DFT results

With r2SCAN + T-matrix and Boltzmann transport, we obtain for Mo_i in diamond (carbon) (electrically neutral, 1x10^20 defects/cc) (remark: this method missed its lab check) a lattice thermal conductivity at 200 K of 636 W/(m K), a lattice thermal conductivity at 400 K of 361 W/(m K) and a lattice thermal conductivity at 600 K of 327 W/(m K).

Calculations on Te on As's site in zinc-blende GaAs in F-43m (charge +1, no free-carrier scattering, 1e20 defects/cm³) with HSE06 (partly with r2SCAN force constants) + T-matrix and Boltzmann transport (remark: the same calculation in r2SCAN missed its lab check on dopants that give free carriers; the defect's scattering is probably a little low) yield a lattice thermal conductivity at 200 K of 50.1 W/(m K), a lattice thermal conductivity at 400 K of 26.3 W/(m K) and a lattice thermal conductivity at 600 K of 17.6 W/(m K).

Calculations on interstitial Mg in BN in F-43m (charge +2, no free-carrier scattering, 1e20 defects/cm³) with HSE06 (partly with r2SCAN force constants) + T-matrix and Boltzmann transport (remark: the same calculation in r2SCAN missed its lab check on dopants that give free carriers; the defect's scattering is probably a little low; from a small supercell, whose images affect the defect strongly) yield a lattice thermal conductivity at 200 K of 608 W/(m K), a lattice thermal conductivity at 400 K of 263 W/(m K) and a lattice thermal conductivity at 600 K of 220 W/(m K).

With PBEsol (partly with r2SCAN force constants) + T-matrix and Boltzmann transport, we obtain for Mg_Al in aluminum nitride (direction-averaged, q = -1, n_def = 1e20 cm⁻³, carrier-phonon scattering not included) (remark: the same calculation in r2SCAN missed its lab check on dopants that give free carriers; the defect's scattering is probably a little low) a lattice thermal conductivity at 200 K of 448 W/(m K), a lattice thermal conductivity at 400 K of 174 W/(m K) and a lattice thermal conductivity at 600 K of 109 W/(m K).

With HSE06 (partly with r2SCAN force constants) + T-matrix and Boltzmann transport, we obtain for Pt_Ga in beta-gallium oxide in #12 (octahedral Ga site, +1 charge state, free-carrier scattering neglected, defect concentration 1×10²⁰ cm⁻³, directionally averaged) (remark: the same calculation in r2SCAN missed its lab check on dopants that give free carriers; the defect's scattering is probably a little low) a lattice thermal conductivity at 200 K of 23.2 W/(m K), a lattice thermal conductivity at 400 K of 10.9 W/(m K) and a lattice thermal conductivity at 600 K of 7.21 W/(m K).

With r2SCAN + T-matrix and Boltzmann transport, we obtain for Bi_C in 4H-silicon carbide in #186 (polytype 4H, site C_h, q = +1, N_def = 1E20 cm^-3, carrier scattering excluded, direction-averaged) (remark: this method missed its lab check on dopants that give free carriers; the defect's scattering is probably a little low) a lattice thermal conductivity at 200 K of 159 W/(m K), a lattice thermal conductivity at 400 K of 101 W/(m K) and a lattice thermal conductivity at 600 K of 75.9 W/(m K).

With r2SCAN + T-matrix and Boltzmann transport, we obtain for S_Ge in zincblende Ge0.5Si0.5 (ordered model, q = +1, S = 1/2, without phonon-carrier scattering, n_def = 1×10²⁰ cm⁻³) (remark: this method missed its lab check on dopants that give free carriers; leaves out scattering by the defect's spin or reorientation; rough, as its electronic state depends on the k-points; the real, disordered material conducts heat much less well; its structure depends on the supercell's size) a lattice thermal conductivity at 200 K of 65.3 W/(m K), a lattice thermal conductivity at 400 K of 39.6 W/(m K) and a lattice thermal conductivity at 600 K of 30.2 W/(m K).

With r2SCAN + T-matrix and Boltzmann transport, we obtain for Mg on Zn's site in ZnInGaO4 in R3m (ordered model, neutral, 1e20 defects/cm³, averaged over directions) (remark: this method missed its lab check; the real, disordered material conducts heat much less well) a lattice thermal conductivity at 200 K of 39.9 W/(m K), a lattice thermal conductivity at 400 K of 16.5 W/(m K) and a lattice thermal conductivity at 600 K of 10.5 W/(m K).

Calculations on H_Si in silicon (1×10²⁰ cm⁻³ defects in the +1 charge state, H displaced on relaxation into an interstitial–vacancy-like pair, without phonon–carrier scattering) with PBEsol (partly with r2SCAN force constants) + T-matrix and Boltzmann transport (remark: the same calculation in r2SCAN missed its lab check on dopants that give free carriers; from a small supercell, whose images affect the defect strongly; rough, as an atom is too loosely held to be harmonic; sensitive to a small gap between the defect's levels) yield a lattice thermal conductivity at 200 K of 35.8 W/(m K), a lattice thermal conductivity at 400 K of 25.5 W/(m K) and a lattice thermal conductivity at 600 K of 20.0 W/(m K).

With HSE06 (partly with r2SCAN force constants) + T-matrix and Boltzmann transport, we obtain for S_P in cubic aluminum phosphide ([defect] = 1×10²⁰ cm⁻³, q = +1, ignoring scattering from mobile carriers) (remark: the same calculation in r2SCAN missed its lab check on dopants that give free carriers; the defect's scattering is probably a little low) a lattice thermal conductivity at 200 K of 169 W/(m K), a lattice thermal conductivity at 400 K of 68.2 W/(m K) and a lattice thermal conductivity at 600 K of 42.1 W/(m K).

With r2SCAN + T-matrix and Boltzmann transport, we obtain for V_O in magnesium oxide (electrically neutral, 1x10^20 defects/cc) (remark: this method missed its lab check; the change in the bonds probably reaches beyond the atoms calculated; a lower structure may have been missed; this charge state may not be the stable one) a lattice thermal conductivity at 200 K of 79.5 W/(m K), a lattice thermal conductivity at 400 K of 36.4 W/(m K) and a lattice thermal conductivity at 600 K of 23.0 W/(m K).

Calculations on Hf on Ga's site in wurtzite GaN in P63mc (charge +1, no free-carrier scattering, 1e20 defects/cm³, averaged over directions) with r2SCAN + T-matrix and Boltzmann transport (remark: this method missed its lab check on dopants that give free carriers; the defect's scattering is probably a little low) yield a lattice thermal conductivity at 200 K of 144 W/(m K), a lattice thermal conductivity at 400 K of 85.8 W/(m K) and a lattice thermal conductivity at 600 K of 63.3 W/(m K).

With PBEsol (partly with r2SCAN force constants) + T-matrix and Boltzmann transport, we obtain for Zn_Ge in germanium ([defect] = 1×10²⁰ cm⁻³, q = -2, ignoring scattering from mobile carriers) (remark: the same calculation in r2SCAN missed its lab check on dopants that give free carriers; the host's gap nearly or wholly closes in this functional; sensitive to a small gap between the defect's levels) a lattice thermal conductivity at 200 K of 55.9 W/(m K), a lattice thermal conductivity at 400 K of 28.9 W/(m K) and a lattice thermal conductivity at 600 K of 19.1 W/(m K).

Calculations on V_Zr in monoclinic zirconia in #14 (direction-averaged, q = -4, n_def = 1e20 cm⁻³, carrier-phonon scattering not included) with HSE06 (partly with r2SCAN force constants) + T-matrix and Boltzmann transport (remark: the same calculation in r2SCAN missed its lab check on dopants that give free carriers; the defect's scattering is probably a little low; the change in the bonds probably reaches beyond the atoms calculated; the host's anharmonic force constants fit less well than usual; a lower structure may have been missed; this charge state may not be the stable one) yield a lattice thermal conductivity at 200 K of 9.32 W/(m K), a lattice thermal conductivity at 400 K of 5.89 W/(m K) and a lattice thermal conductivity at 600 K of 4.53 W/(m K).